Calculated properties

compound & symmetry & functional & range-separation parameter of the model dielectric function [Å⁻¹] \\
\hline
BBaF$_{5}$ & P2$_{1}$ & a fit to the RPA's screening (on r2SCAN's bands) & 1.45 \\
cubic barium chloride & - & a fit to the RPA's screening (on r2SCAN's bands) & 1.27 \\
germanium dioxide (GeO$_{2}$) & Pnma & a fit to the RPA's screening (on r2SCAN's bands) & 1.40 \\
LiLuO2 & Pnma & a fit to the RPA's screening (on r2SCAN's bands) & 1.41 \\
BaO$_{6}$SrTaY & R3 & a fit to the RPA's screening (on r2SCAN's bands) & 1.41 \\
lanthanum oxyselenide (La$_{2}$O$_{2}$Se) & I4/mmm & a fit to the RPA's screening (on r2SCAN's bands) & 1.33 \\
pyrochlore sodium antimonate & - & a fit to the RPA's screening (on r2SCAN's bands) & 1.32 \\
aluminum phosphate (AlPO$_{4}$) & P4$_{2}$/m & a fit to the RPA's screening (on r2SCAN's bands) & 1.30 \\
sulfur (S) & I222 & a fit to the RPA's screening (on r2SCAN's bands) & 1.21 \\
As$_{3}$O$_{12}$Rb$_{3}$Y$_{2}$ & Ia$\bar{3}$d & a fit to the RPA's screening (on r2SCAN's bands) & 1.36 \\
Li$_{8}$P$_{4}$Ti & P4$_{2}$mc & a fit to the RPA's screening (on r2SCAN's bands) & 1.17 \\
potassium chlorate (KClO$_{3}$) & P3m1 & a fit to the RPA's screening (on r2SCAN's bands) & 1.40 \\
Al$_{2}$MgSe$_{4}$ & R$\bar{3}$m & a fit to the RPA's screening (on r2SCAN's bands) & 1.18 \\
lithium orthoplumbate (Li$_{4}$PbO$_{4}$) & Cmcm & a fit to the RPA's screening (on r2SCAN's bands) & 1.29 \\
ZnBe2Si3N6 & C2 & a fit to the RPA's screening (on r2SCAN's bands) & 1.48 \\
Ba2Si(BF4)2F6 & P1 & a fit to the RPA's screening (on r2SCAN's bands) & 1.48 \\
alpha-magnesium arsenide & - & a fit to the RPA's screening (on r2SCAN's bands) & 1.11 \\
stibnite antimony trisulfide & Pnma & a fit to the RPA's screening (on r2SCAN's bands) & 1.23 \\
Ca3N2 & R32 & a fit to the RPA's screening (on r2SCAN's bands) & 1.27 \\
Cs$_{10}$Ga$_{9}$H$_{4}$MnO$_{24}$ & P1 & a fit to the RPA's screening (on r2SCAN's bands) & 1.31 \\
niobium oxyphosphate (NbO(PO$_{4}$)) & P$\bar{1}$ & a fit to the RPA's screening (on r2SCAN's bands) & 1.33 \\
magnesium metasilicate (MgSiO$_{3}$) & Fmmm & a fit to the RPA's screening (on r2SCAN's bands) & 1.30 \\
Be$_{3}$N$_{6}$P$_{2}$Zn & P1 & a fit to the RPA's screening (on r2SCAN's bands) & 1.50 \\
wurtzite zinc telluride & P6$_{3}$mc & a fit to the RPA's screening (on r2SCAN's bands) & 1.18 \\
AuPS$_{4}$ & P$\bar{1}$ & a fit to the RPA's screening (on r2SCAN's bands) & 1.20 \\
B$_{2}$InO$_{6}$Sc & R$\bar{3}$ & a fit to the RPA's screening (on r2SCAN's bands) & 1.47 \\
AlB$_{2}$O$_{6}$Y & C2/c & a fit to the RPA's screening (on r2SCAN's bands) & 1.53 \\
Mg$_{3}$NSb & Pm$\bar{3}$m & a fit to the RPA's screening (on r2SCAN's bands) & 1.23 \\
rocksalt magnesium sulfide & Fm$\bar{3}$m & a fit to the RPA's screening (on r2SCAN's bands) & 1.28 \\
CdH$_{6}$O$_{12}$Pb$_{3}$Zn$_{2}$ & P2$_{1}$/c & a fit to the RPA's screening (on r2SCAN's bands) & 1.37 \\
perovskite barium zirconium sulfide & Pnma & a fit to the RPA's screening (on r2SCAN's bands) & 1.26 \\
gallium oxide (Ga$_{2}$O$_{3}$) & Fddd & a fit to the RPA's screening (on r2SCAN's bands) & 1.45 \\